N vacancy with added O near the SiO$_{2}$/Si$_{3}$N$_{4}$ interface, z = 1.8 Å into amorphous Si$_{3}$N$_{4}$, with z = 0 at interface 1 / HSE06 (remark: one site in one model; the defect moves or rebonds away from this site; not checked against measurements) / dissociation energy for release of a free O atom, defect charge q = +1 in both initial and final states: 7.66 eV / dissociation energy for release of a free O atom, defect charge q = 0 in both initial and final states: 7.55 eV / detachment energy of oxygen as a free atom when the Fermi level lies at the valence band edge of amorphous Si$_{3}$N$_{4}$: 7.66 eV / binding energy with respect to atomic O (positive = exothermic binding) at E$_{F}$ = E$_{V}$ + E$_{g}$/2 of amorphous Si$_{3}$N$_{4}$: 7.66 eV